Calculated properties

[harmonic transition-state theory on rev-vdW-DF2] the reaction Ta(CH3)2(NH2)Cl2* → Ta(CH3)2(NH)Cl2* + H* on N-terminated ε-TaN(10-11) (remark: this method missed its lab check on barriers; the barrier may be far too high, as the path may not begin at the reactant's lowest pose): log10 of the backward rate constant in s⁻¹ (300 °C, per site at unit coverages) = -4.9
[harmonic transition-state theory on RPBE//rev-vdW-DF2] SiBr2Cl2(ads) → SiBr2Cl(ads) + Cl(ads) on clean Si-terminated ZrSi2(021), axes c < a < b (remark: DFT didn't follow the whole path): log10 of the backward rate constant in s⁻¹ (300 °C, per site at unit coverages) = -2.8, log10 of the reaction probability per collision from the gas (300 °C) = -12.4
[harmonic transition-state theory on optB88-vdW//rev-vdW-DF2] SiH2F2(ads) → SiHF2(ads) + H(ads) on the Rh(211) surface (remark: the same calculation in rev-vdW-DF2 missed its lab check on barriers; it probably has a faster way to split; no saddle, as the path falls straight to the products; a reactant or product has no intact minimum; further bonds break past the saddle): log10 of the backward rate constant in s⁻¹ (300 °C, per site at unit coverages) = 13.1
[harmonic transition-state theory on rev-vdW-DF2] reaction Si3H8* → SiH3SiHSiH3* + H* on Ru/Si-terminated CsCl-type RuSi(110) precovered with 12.3 O per nm², in-plane cell area 0.97 nm² (remark: this method missed its lab check on clean surfaces' barriers; the surface itself rearranges; an adsorbed state may be short-lived; the layer rearranges into a lower form than its reference; the layer has a lower arrangement that the search missed; the barrier may be too high, as the path starts above the reactants' lowest state; counts from the reactant's rearranged layer; the top may be too high, as its layer is in a higher form than the reactant's; the search may have missed a lower arrangement of the layer; may include a further rebuilding of the surface; a lower path, on which other bonds change too, may exist): log10 of the backward rate constant in s⁻¹ (300 °C, per site at unit coverages) = 3.2
[harmonic transition-state theory on r2SCAN+rVV10//rev-vdW-DF2] the reaction [CH3][N]1[SiH2]2[N]([CH3])[C]12[CH3]* → cyclo[C(CH3)N(CH3)SiH2N(CH3)]* on Ni/Si-terminated NiSi(010) (axes b < a < c) (remark: the same calculation in rev-vdW-DF2 missed its lab check on barriers; further bonds break past the saddle): log10 of the backward rate constant in s⁻¹ (300 °C) = 6.9
[harmonic transition-state theory on RPBE//rev-vdW-DF2] SiCl4(ads) → SiCl3(ads) + Cl(ads) on Si-terminated Mo3Si(110) at an Cl precoverage of 4.4 nm⁻², in-plane cell area 1.35 nm² (remark: DFT didn't follow the whole path): log10 of the backward rate constant in s⁻¹ (300 °C, per site at unit coverages) = 0.0
[harmonic transition-state theory on r2SCAN+rVV10//rev-vdW-DF2] reaction Hf(MeCp)2(NH)* → Hf(MeCp)2* + NH* on Hf/N-terminated HfN(100) (remark: the same calculation in rev-vdW-DF2 missed its lab check on barriers; the barrier may be far too high, as the path may not begin at the reactant's lowest pose): log10 of the backward rate constant in s⁻¹ (300 °C, per site at unit coverages) = 7.4
[harmonic transition-state theory on RPBE//rev-vdW-DF2] dissociation of adsorbed CO2 into adsorbed CO and O on the Si/Ti-terminated Ti5Si3(0001) surface (remark: the program warned about an electronic state; an adsorbed atom has sunk below the surface; the saddle is mainly another motion than the bond's breaking): log10 of the backward rate constant in s⁻¹ (300 °C, per site at unit coverages) = -13.7
[harmonic transition-state theory on RPBE//rev-vdW-DF2] the reaction HCN* → CN* + H* on Ir(111) precovered with 6.8 CN per nm², 1.03 nm² cell (remark: the layer rearranges into a higher form than its reference, and a lower one may exist; the barrier may be too high, as the path starts above the reactants' lowest state; the search may have missed a lower arrangement of the layer): log10 of the backward rate constant in s⁻¹ (300 °C, per site at unit coverages) = 10.1
[harmonic transition-state theory on RPBE//rev-vdW-DF2] BHBr2(ads) → BBr2(ads) + H(ads) on the Mo(111) surface (remark: only an estimate, as no saddle converged; further bonds break past the saddle): log10 of the backward rate constant in s⁻¹ (300 °C, per site at unit coverages) = 9.9
[harmonic transition-state theory on RPBE//rev-vdW-DF2] SiH2I2* → SiHI2* + H* on Br-precovered, Si-terminated TaSi2(10-12) (7.9 Br/nm²), in-plane cell area 1.53 nm² (remark: the surface itself rearranges; the layer has a lower arrangement that the search missed; the layer rearranges into a higher form than its reference, and a lower one may exist; may include a further rebuilding of the surface; the barrier may be far too high, as the top wasn't joined to the reactant; no saddle, as the path falls straight to the products): log10 of the backward rate constant in s⁻¹ (300 °C, per site at unit coverages) = -2.2
[harmonic transition-state theory on RPBE//rev-vdW-DF2] CH3CH2I* dissociating to C2H5* + I* on Ru(0001) at 3.1 Me-amd/nm², 1.59 nm² cell, Me-amd: N,N'-dimethylacetamidinate: log10 of the backward rate constant in s⁻¹ (300 °C, per site at unit coverages) = 1.4
[harmonic transition-state theory on r2SCAN+rVV10//rev-vdW-DF2] reaction Mo(Cp)* + H* → Mo* + CpH* on Mo/N-terminated β-Mo2N(001) (remark: the same calculation in rev-vdW-DF2 missed its lab check on barriers; only an estimate, as no saddle converged): log10 of the backward rate constant in s⁻¹ (300 °C, per site at unit coverages) = 7.1
[harmonic transition-state theory on RPBE//rev-vdW-DF2] reaction TiCp2* → Ti(Cp)* + (Cp)* on Si-terminated C49-TiSi2(021) (axes a < c < b): log10 of the backward rate constant in s⁻¹ (300 °C, per site at unit coverages) = 2.2
[harmonic transition-state theory on RPBE//rev-vdW-DF2] *H2O + *I → *HI + *OH over Si-terminated HfSi(210) (cell axes b < c < a): log10 of the backward rate constant in s⁻¹ (300 °C, per site at unit coverages) = 9.7
[harmonic transition-state theory on rev-vdW-DF2] reaction Ru(EtCp)2* → Ru(cyclo[C(CH2CH2)CHCHCHCH])(EtCp)* + H* on Al/Ru-terminated RuAl(110) (remark: this method missed its lab check on barriers; an adsorbate's ring lies on the surface, and has nearly left its metal): log10 of the backward rate constant in s⁻¹ (300 °C, per site at unit coverages) = -5.6
[harmonic transition-state theory on optB88-vdW//rev-vdW-DF2] AlH(CH3)2* → Al(CH3)2* + H* on I-precovered Al/Sc-terminated Al3Sc(111) (5.2 I/nm²), in-plane cell area 1.16 nm² (remark: the same calculation in rev-vdW-DF2 missed its lab check on clean surfaces' barriers; the layer rearranges into a higher form than its reference, and a lower one may exist): log10 of the backward rate constant in s⁻¹ (300 °C, per site at unit coverages) = 10.6
[harmonic transition-state theory on RPBE//rev-vdW-DF2] AlH(CH3)2(a) → AlH(CH3)(a) + CH3(a) on Al-terminated Al3Ti(110) with 3.6 adsorbed CH3CH(CH3)O per nm², in-plane cell area 1.4 nm² (remark: the layer rearranges into a higher form than its reference, and a lower one may exist; only an estimate, as no saddle converged; may be too fast, as any rise to the separated fragments isn't counted): log10 of the backward rate constant in s⁻¹ (300 °C, per site at unit coverages) = 6.3
[harmonic transition-state theory on RPBE//rev-vdW-DF2] the reaction Sc(cyclo[CCHCHCHCH])Cp2* → ScCp2* + cyclo[CCHCHCHCH]* on Sc/Si-terminated ScSi(010) (axes c < a < b) (remark: the saddle has no imaginary mode on a rigid slab; the barrier may be too low, as DFT didn't follow the whole path): log10 of the backward rate constant in s⁻¹ (300 °C, per site at unit coverages) = 4.7
[harmonic transition-state theory on r2SCAN+rVV10//rev-vdW-DF2] reaction AlH(CH3)2* → AlH(CH3)* + CH3* on Al/Ni-terminated NiAl(110) precovered with 3.0 (EtCp) per nm², in-plane cell area 1.64 nm² (remark: the same calculation in rev-vdW-DF2 missed its lab check on clean surfaces' barriers; an adsorbed state may be short-lived; the saddle has no imaginary mode on a rigid slab): log10 of the backward rate constant in s⁻¹ (300 °C, per site at unit coverages) = 9.6
[harmonic transition-state theory on r2SCAN+rVV10//rev-vdW-DF2] reaction Co(tmeda)Cl2* → Co(CH3N(CH3)CH2CHN(CH3)CH3)Cl2* + H* on Si-terminated CoSi2(111), tmeda: tetramethylethylenediamine (remark: the same calculation in rev-vdW-DF2 missed its lab check on barriers; a bond is so stretched that an adsorbate may be little more than its pieces; the barrier may be far too high, as the path may not begin at the reactant's lowest pose; only an estimate, as no saddle converged): log10 of the backward rate constant in s⁻¹ (300 °C, per site at unit coverages) = 1.9
[harmonic transition-state theory on optB88-vdW//rev-vdW-DF2] elementary step CuI* → Cu* + I* on the Al-terminated θ-CuAl2(001) surface pre-covered with 6.2 C2H5 per nm², in-plane cell area 1.46 nm² (remark: the same calculation in rev-vdW-DF2 missed its lab check on clean surfaces' barriers; the surface itself rearranges; the layer rearranges into a lower form than its reference; an adsorbed atom has sunk below the surface; the layer has a lower arrangement that the search missed; the barrier may be too high, as the path starts above the reactants' lowest state; the saddle has no imaginary mode on a rigid slab): log10 of the backward rate constant in s⁻¹ (300 °C, per site at unit coverages) = 5.5
[harmonic transition-state theory on rev-vdW-DF2] the reaction SiH4* + Cl* → SiH3* + HCl* on Ni-terminated δ-Ni2Si(100) (axes b < a < c) precovered with 5.7 Cl per nm², 1.05 nm² cell (remark: this method missed its lab check on clean surfaces' barriers; an adsorbed state may be short-lived; the barrier may be too high, as the path starts above the reactants' lowest state): log10 of the backward rate constant in s⁻¹ (300 °C, per site at unit coverages) = 2.9
[harmonic transition-state theory on rev-vdW-DF2] the reaction AlH(CH3)2* → AlH(CH3)* + CH3* on Al/Rh-terminated RhAl(110) precovered with 15.8 Rh per nm², 1.01 nm² cell (remark: this method missed its lab check on clean surfaces' barriers; a bond is so stretched that an adsorbate may be little more than its pieces; a pose with a barely broken bond is lower; an adsorbed state may be short-lived; the barrier may be far too high, as the top wasn't joined to the reactant; no saddle, as the path falls straight to the products): log10 of the backward rate constant in s⁻¹ (300 °C, per site at unit coverages) = 5.3